Calculated properties

According to GGA-PBEsol, tetragonal FePdNi [I4mm] has a frequency of the lowest Γ-point optical mode (negative values denote imaginary frequencies) of 143.8 1/cm. According to GGA-PBEsol, monoclinic Au$_8$Zn$_2$Mg [C2/m] has a frequency of the lowest Γ-point optical mode (negative values denote imaginary frequencies) of 41.34 1/cm. At the GGA-PBEsol level, orthorhombic Pd$_4$AgGa [Cmmm] shows a frequency of the lowest Γ-point optical mode (negative values denote imaginary frequencies) of 107.9 1/cm. According to MEAM (force field), FeCo7 [Fmmm] has a frequency of the lowest Γ-point optical mode (negative values denote imaginary frequencies) of 117.1 1/cm. According to HSE, La4AsTe3 [Cmmm] has a frequency of the lowest Γ-point optical mode (negative values denote imaginary frequencies) of 56.38 1/cm. According to SevenNet-0+D3(BJ) (machine-learned potential), orthorhombic C$_4$H$_6$I$_2$N$_2$Zn [Cmcm] (at 2 gigapascals) has a frequency of the lowest Γ-point optical mode (negative values denote imaginary frequencies) of -77.74 1/cm. At the PET-OMat-S (machine-learned potential) level, tetragonal Ti$_4$PdCu [I422] shows a frequency of the lowest Γ-point optical mode (negative values denote imaginary frequencies) of 89.52 1/cm. According to GGA-PBEsol, tetragonal Zn$_2$TiSe$_4$ [I$\bar{4}$2m] has a frequency of the lowest Γ-point optical mode (negative values denote imaginary frequencies) of 59.64 1/cm. At the GGA-PBEsol level, CrW3C2N2 [P3m1] shows a frequency of the lowest Γ-point optical mode (negative values denote imaginary frequencies) of 98.52 1/cm. According to GGA-PBEsol, a 2D sheet of ScSbSe$_3$ (in-plane ε$_{xx}$ = ε$_{yy}$ = +0.8%) has a frequency of the lowest Γ-point optical mode (negative values denote imaginary frequencies) of 57.67 1/cm. At the GGA-PBEsol level, cubic LuMn$_6$Se$_8$ [Fm$\bar{3}$m] (remark: not the ground state) shows a frequency of the lowest Γ-point optical mode (negative values denote imaginary frequencies) of 38.52 1/cm. At the DFT-LDA level, cubic MnRhCoGe [F$\bar{4}$3m] shows a frequency of the lowest Γ-point optical mode (negative values denote imaginary frequencies) of 208.0 1/cm. According to GGA-PBEsol, trigonal RbCrS$_2$O$_8$ [P$\bar{3}$] has a frequency of the lowest Γ-point optical mode (negative values denote imaginary frequencies) of 70.42 1/cm. At the GGA-PBEsol level, AgHF2 [P63/mmc] shows a frequency of the lowest Γ-point optical mode (negative values denote imaginary frequencies) of 24.14 1/cm, an ε$_∞$ (isotropic average) of 2.481 and a long-wavelength refractive index n$_∞$ averaged over polarisation directions of 1.575. According to PET-OMat-S (machine-learned potential), rhombohedral ScNiPd$_3$In [R3m] has a frequency of the lowest Γ-point optical mode (negative values denote imaginary frequencies) of -64.77 1/cm. At the SevenNet-l3i5 (machine-learned potential) level, tetragonal Y$_2$CoPtGa$_4$Al$_8$ [I4/mmm] shows a frequency of the lowest Γ-point optical mode (negative values denote imaginary frequencies) of 56.05 1/cm. At the GGA-PBEsol level, rhombohedral RbBiSTe [R3m] shows a frequency of the lowest Γ-point optical mode (negative values denote imaginary frequencies) of 55.01 1/cm, an ε$_∞$ (isotropic average) of 9.922 and a long-wavelength refractive index n$_∞$ averaged over polarisation directions of 3.150. At the GGA-PBEsol level, cubic WZn$_6$ [Fm$\bar{3}$m] shows a frequency of the lowest Γ-point optical mode (negative values denote imaginary frequencies) of 79.63 1/cm. At the r²SCAN level, rhombohedral MgAlAsSe [R3m] shows a frequency of the lowest Γ-point optical mode (negative values denote imaginary frequencies) of 66.45 1/cm. According to PET-OMAD-S (machine-learned potential), trigonal Cd$_4$HgZnS$_6$ [P3m1] has a frequency of the lowest Γ-point optical mode (negative values denote imaginary frequencies) of 21.11 1/cm. At the r2SCAN+D3(BJ) level, monoclinic C$_{26}$H$_{10}$F$_4$S$_4$ [P2$_1$/c] (at 1 gigapascals) shows a frequency of the lowest Γ-point optical mode (negative values denote imaginary frequencies) of 23.56 1/cm. At the MACE-MPA-0 (machine-learned potential) level, trigonal Cd$_2$SnO$_3$ [P$\bar{3}$m1] shows a frequency of the lowest Γ-point optical mode (negative values denote imaginary frequencies) of -101.3 1/cm. At the PET-OMat-S (machine-learned potential) level, trigonal Na$_3$BiAs$_6$Se$_{12}$ [P$\bar{3}$] shows a frequency of the lowest Γ-point optical mode (negative values denote imaginary frequencies) of 11.80 1/cm. At the GGA-PBEsol level, tetragonal TiRu$_2$Ni [I$\bar{4}$m2] shows a frequency of the lowest Γ-point optical mode (negative values denote imaginary frequencies) of 161.1 1/cm.